DFT results

Within r2SCAN+D3(BJ), ZnAgSrSi2(100) surface (space group I-4m2, #119) (thickness t = 8.5 Å) is found to have a surface energy of 1.26 J/m².